Computed values

Within rev-vdW-DF2, Ti(CH3)2Cp adsorbed on N/Ti-terminated TiN(100) is found to have a nearest-neighbour Ti_ads–N_surf distance of 2.01 Å, a nearest-neighbor distance from adsorbate Ti to surface Ti of 2.92 Å, a nearest-neighbour C_ads–Ti_surf distance of 2.43 Å, a nearest-neighbour H_ads–Ti_surf distance of 2.12 Å, a maximum Ti-C bond length within the adsorbate of 2.45 Å and a longest intra-adsorbate C-C bond length of 1.44 Å.